Simulation summary

* orthorhombic Cu3BS3 in Cmc21: PBE density 4.71 g/cm³, energy above competing phases 117 meV/atom, cohesive energy 3.86 eV/atom